First-principles data

At the HSE06 on r2SCAN geometries level, an H atom (of a hydroxyl; nearest O at 0.964 and 3.01 Å; its O has Ga at 1.88 Å (which has 3 O), In at 2.21 Å (6 O)) at an O vacancy holding two H (charge +2; as one H on metal and a hydroxyl; the missing O was bonded to 1 In, 1 Ga and 1 Zn; nearest metals Ga at 1.8 Å, In at 2.1 Å, Zn at 2.6 Å, Ga at 3.1 Å and Zn at 3.8 Å) in low-density amorphous InGaZnO$_{4}$ (4.75 g/cm³) (remark: such values missed their lab check, which had only other elements; a learned potential made the glass) shows a C_Q(²H) of 0.307 MHz and an EFG asymmetry parameter η of 0.08.